{"formula": "ordered InSn₀.₅Ge₀.₅Te₂", "sg": "P2/m", "case": "Bi_Te center (next to 2 Ge, 3 In and 1 Sn), Bi doping level: 4.17%", "xc": "r2SCAN", "density of electronic states g(E) within roughly 0.4 eV on either side of the Fermi level [states/eV per atom]": 0.375}
{"formula": "TaIr₇", "sg": "Fm3̄m", "case": "Hᵢ⁰ center, supercell of 32 atoms", "xc": "HISS", "density of electronic states g(E) within roughly 0.4 eV on either side of the Fermi level [states/eV per atom]": 0.494}
{"formula": "CaW2B6", "sg": "Immm", "xc": "HISS", "density of electronic states g(E) within roughly 0.4 eV on either side of the Fermi level [states/eV per atom]": 0.224}
{"formula": "AuCu₄Sn", "sg": "F4̄3m", "case": "Au_Sn⁰ center, supercell of 24 atoms", "xc": "vdW-DF2", "density of electronic states g(E) within roughly 0.4 eV on either side of the Fermi level [states/eV per atom]": 0.370}
{"formula": "Sc4Ag2ZnAl", "sg": "R-3m", "case": "neutral Ag vacancy, 32-atom cell", "xc": "PBEsol", "density of electronic states g(E) within roughly 0.4 eV on either side of the Fermi level [states/eV per atom]": 0.968}
{"formula": "MnFe₂Al", "sg": "F4̄3m", "case": "v_Fe⁰ center (next to 4 Fe and 4 Mn), supercell of 32 atoms", "xc": "PBEsol", "remark": "doubtful", "density of electronic states g(E) within roughly 0.4 eV on either side of the Fermi level [states/eV per atom]": 0.931, "spin polarization P close to the Fermi level [%]": 4.79, "net spin magnetic moment per cell [μB]": 11.52, "largest local spin magnetic moment μ_spin [μB]": 2.390}
{"formula": "MAX-phase niobium gallium carbide", "case": "Pb_Ga center, on 1 of 8 sublattice sites", "xc": "HSE06", "density of electronic states g(E) within roughly 0.4 eV on either side of the Fermi level [states/eV per atom]": 0.326}
{"formula": "Pd₃Ni", "sg": "C2/m", "xc": "r2SCAN", "density of electronic states g(E) within roughly 0.4 eV on either side of the Fermi level [states/eV per atom]": 1.196, "spin polarization P close to the Fermi level [%]": -58.06, "largest local spin magnetic moment μ_spin [μB]": 1.026}
{"formula": "Zr₈C₃N₂", "sg": "C2/m", "xc": "r2SCAN", "density of electronic states g(E) within roughly 0.4 eV on either side of the Fermi level [states/eV per atom]": 0.394}
{"formula": "LaAu₁₀Ag₂", "sg": "P1̄", "case": "Cd_Au center (site 5 of 6), on 1 of 20 sublattice sites", "xc": "r2SCAN", "density of electronic states g(E) within roughly 0.4 eV on either side of the Fermi level [states/eV per atom]": 0.304}
{"formula": "Rh₂AgSi", "sg": "P4/mmm", "case": "Ge_Si center, on 1 of 8 sublattice sites", "xc": "SOGGA11", "density of electronic states g(E) within roughly 0.4 eV on either side of the Fermi level [states/eV per atom]": 0.490}
{"formula": "VMoPt₁₄", "sg": "P4/mmm", "xc": "r²SCAN+rVV10", "density of electronic states g(E) within roughly 0.4 eV on either side of the Fermi level [states/eV per atom]": 0.969, "spin polarization P close to the Fermi level [%]": 13.17, "largest local spin magnetic moment μ_spin [μB]": 1.446}
{"formula": "SrAuZn₂Ga", "sg": "I4mm", "xc": "HSE06", "density of electronic states g(E) within roughly 0.4 eV on either side of the Fermi level [states/eV per atom]": 0.399}
{"formula": "Ni3Ti-type ZrPt₃", "xc": "r2SCAN", "density of electronic states g(E) within roughly 0.4 eV on either side of the Fermi level [states/eV per atom]": 0.192}
{"formula": "LaPd5P", "sg": "P4/mmm", "case": "Se substituting for P, 1 in 4", "xc": "vdW-DF3-opt1", "density of electronic states g(E) within roughly 0.4 eV on either side of the Fermi level [states/eV per atom]": 0.374}
{"formula": "SrZn₃Ga₂", "sg": "P6/mmm", "case": "v_Ga⁰ center, supercell of 36 atoms", "xc": "HISS", "density of electronic states g(E) within roughly 0.4 eV on either side of the Fermi level [states/eV per atom]": 0.259}
{"formula": "Ca3Pt4Si2", "sg": "C2/m", "case": "neutral Pt vacancy (3-fold site), 27-atom cell", "xc": "SCAN+rVV10", "density of electronic states g(E) within roughly 0.4 eV on either side of the Fermi level [states/eV per atom]": 0.455}
{"formula": "tau-MnAl", "sg": "P4/mmm", "xc": "r²SCAN+rVV10", "density of electronic states g(E) within roughly 0.4 eV on either side of the Fermi level [states/eV per atom]": 0.515, "spin polarization P close to the Fermi level [%]": -41.31, "largest local spin magnetic moment μ_spin [μB]": 2.830, "experiment": "MnAl (τ, P4/mmm): ordered moment 1.94 μB (for Mn)"}
{"formula": "Sr₂Au₃Ga₆", "sg": "P31m", "case": "Auᵢ⁰ center, supercell of 33 atoms", "xc": "LDA", "density of electronic states g(E) within roughly 0.4 eV on either side of the Fermi level [states/eV per atom]": 0.404}
{"formula": "Y4ScAs5", "sg": "I4/m", "case": "Hf substituting for Sc, 1 in 4", "xc": "r²SCAN+SOC", "density of electronic states g(E) within roughly 0.4 eV on either side of the Fermi level [states/eV per atom]": 0.112}
{"formula": "Ca2MgPt7P3", "sg": "I-4m2", "case": "neutral Pt-on-P antisite (4-fold site), 26-atom cell", "xc": "r2SCAN", "density of electronic states g(E) within roughly 0.4 eV on either side of the Fermi level [states/eV per atom]": 0.349}
{"formula": "Y₂PtNi₃Si₄", "sg": "P4̄m2", "case": "Sb_Si center (site 1 of 3), on 1 of 16 sublattice sites", "xc": "r2SCAN", "density of electronic states g(E) within roughly 0.4 eV on either side of the Fermi level [states/eV per atom]": 0.445}
{"formula": "Zr₂Fe₃Si", "sg": "P6₃/mmc", "case": "Hf_Zr center, Hf doping level: 8.33%", "xc": "PBEsol", "density of electronic states g(E) within roughly 0.4 eV on either side of the Fermi level [states/eV per atom]": 0.697, "spin polarization P close to the Fermi level [%]": -13.31, "net spin magnetic moment per cell [μB]": 23.15, "largest local spin magnetic moment μ_spin [μB]": 1.555}
{"formula": "CaBi", "sg": "P4/mmm", "case": "Biᵢ⁰ center, supercell of 32 atoms", "xc": "r2SCAN", "density of electronic states g(E) within roughly 0.4 eV on either side of the Fermi level [states/eV per atom]": 0.292}